[HISS] Si dangling bond (backed by two Ge and one O) with added CH3 near the interface of HfO2/SiO2 on Si0.75Ge0.25(001) strained to Si, 0.4 Å into Si0.75Ge0.25 from interface 4, the lower-side (001) Si0.75Ge0.25–SiO2 interface (remark: one site in one model; the site was built around H, so may be tight; a lower structure may be missing; not checked against measurements): passivation reaction energy (negative if exothermic) exchanging atoms with graphite and H2 molecules (Fermi level at mid-gap of Si0.75Ge0.25) = -2.51 eV, passivation reaction energy (negative if exothermic) from CH4, releasing 1/2 H2 (Fermi level at mid-gap of Si0.75Ge0.25) = -1.06 eV